1. ScTa2N3 (P6_3/mmc, No. 194): r2SCAN meta-GGA density 11.59 g/cm³, energy above competing phases 11 meV/atom, cohesive energy 7.40 eV/atom, states at Fermi level 0.02 per eV per atom
2. Ta4Mo2Ni16Ge7 (I4/mmm, No. 139): r2SCAN meta-GGA density 10.81 g/cm³, energy above competing phases 18 meV/atom, cohesive energy 5.29 eV/atom, states at Fermi level 0.73 per eV per atom
3. Hf3PtB4 (P-6m2, No. 187): r2SCAN meta-GGA density 13.34 g/cm³, energy above competing phases 152 meV/atom, cohesive energy 7.15 eV/atom, states at Fermi level 0.39 per eV per atom
4. Rh2BiSb (P21/m): r²SCAN+rVV10 density 11.24 g/cm³, energy above competing phases -3 meV/atom, cohesive energy 4.62 eV/atom, states at Fermi level 0.42 per eV per atom
5. CsAuTlIn3 (P4/mmm, No. 123): r²SCAN+rVV10 density 8.08 g/cm³, energy above competing phases 27 meV/atom, cohesive energy 2.73 eV/atom, states at Fermi level 0.36 per eV per atom
6. Ni4Pd5 (Immm, No. 71): r2SCAN meta-GGA density 10.66 g/cm³, energy above competing phases 30 meV/atom, cohesive energy 4.33 eV/atom, states at Fermi level 0.96 per eV per atom
7. ScHf6N9 (C2/m, No. 12): r2SCAN meta-GGA density 10.89 g/cm³, energy above competing phases 22 meV/atom, cohesive energy 7.22 eV/atom
8. Ag2PtS3 (C2/m, No. 12): r²SCAN+rVV10 density 7.11 g/cm³, energy above competing phases 74 meV/atom, cohesive energy 3.82 eV/atom
9. Ba2As (R-3m, No. 166): r²SCAN+rVV10 density 3.84 g/cm³, energy above competing phases 60 meV/atom, cohesive energy 3.59 eV/atom, states at Fermi level 0.26 per eV per atom
10. Co24OsPt23 (Cmmm): r2SCAN meta-GGA density 15.77 g/cm³, energy above competing phases 26 meV/atom, cohesive energy 5.36 eV/atom, states at Fermi level 0.64 per eV per atom
11. ordered Cs0.5K1.5SnCl4 (P1, No. 1): r2SCAN meta-GGA density 2.90 g/cm³, energy above competing phases 18 meV/atom, cohesive energy 3.23 eV/atom
12. SnGe4Si5 (I-4): r2SCAN meta-GGA density 4.09 g/cm³, energy above competing phases 32 meV/atom, cohesive energy 4.18 eV/atom
13. GdAl23Si6O48 (Pm): r2SCAN meta-GGA density 3.74 g/cm³, energy above competing phases 100 meV/atom, cohesive energy 6.38 eV/atom
14. Y3MoO7 (C2221): r²SCAN+U density 5.48 g/cm³, energy above competing phases 4 meV/atom
15. NpOTe (P4/nmm, No. 129): r2SCAN meta-GGA density 9.20 g/cm³, energy above competing phases -13 meV/atom, cohesive energy 5.64 eV/atom, states at Fermi level 0.03 per eV per atom
16. PdPt2Cu (Cmmm): r2SCAN meta-GGA density 16.21 g/cm³, energy above competing phases 13 meV/atom, cohesive energy 4.93 eV/atom, states at Fermi level 0.79 per eV per atom